Simulation summary

Calculations on a Zn atom (bonded to 4 O; 2.77 Å from the defect) at an O vacancy (charge +2; the missing O was bonded to 1 Ga and 2 Zn; nearest metals Zn at 1.9 Å, Ga at 2.1 Å, Zn at 2.6 Å, Zn at 2.8 Å and Zn at 3.3 Å) in InGaZnO4 in the amorphous state with HSE06 on r2SCAN geometries (remark: such values missed their lab check; a learned potential made the glass) yield a ⁶⁷Zn NMR quadrupolar coupling parameter C_Q of 11.3 MHz.